Computed values

r2SCAN gives AlGeF5 (Immm) (remark: has imaginary modes) a minimum phonon frequency (negative if imaginary) of -168 cm⁻¹, an ω_max of 751 cm⁻¹ and a highest zone-centre LO frequency of 751 cm⁻¹.